First-principles data

Task: estimate the PBEsol result for the (101) face of Ni2AuSn (space group No. 139) (8.8 Å film).
Answer: workfunction 4.75 eV

Q: What does MS0 give for the (010) face of FrRbO4 (space group No. 12) (8.5 Å film)?
A: The workfunction is 3.66 eV.

Q: What does HSE06 give for the (001) surface of MnNiGe (space group Pnma) (10.5 Å film)?
A: The workfunction is 4.43 eV.

Task: estimate the LDA result for the (001) face of Au5Ag6Ga (space group No. 71) (11.9 Å film).
Answer: workfunction 5.00 eV